DFT results

Calculations on the Cu(Zn) defect in ZnAlAsS (space group Pca21, No. 29) with r²SCAN, against HSE06's band edges yield a Cu acceptor level above the valence band maximum of 0.97 eV and an energy separation between the deepest defect level and the nearest band edge of 0.97 eV. With r²SCAN, against HSE06's band edges, we obtain for the Cu(Ba) defect in barium zinc sulfide Ba2ZnS3 (space group Pnma, No. 62) a Cu acceptor level above the valence band maximum of 1.34 eV and an energy separation between the deepest defect level and the nearest band edge of 1.34 eV.